Calculated properties

formula & symmetry & case & theory & remark & result \\
\hline
wurtzite Al0.67Sc0.33N with Ge on 18.8% of the cation sites and compensating vacancies on 6.25% of the cation sites & - & stress-free, one quasi-random Al20Sc16Ge9N48 cell, single domain & hybrid DFT (HSE06) & the same calculation in r2SCAN+rVV10 missed its lab check & piezoelectric charge constant d33 22.2 pm/V; piezoelectric charge constant d31 -7.2 pm/V; piezoelectric charge constant d15 -2.1 pm/V; piezoelectric strain coefficient d33,f of a laterally clamped film, along c 13.72 pm/V \\
CaCu2Sn2 & No. 12 & r2SCAN structure, axes b < c < a & hybrid DFT (HSE06) & - & ⟨vF⟩ 9.66 ×10⁵ m/s \\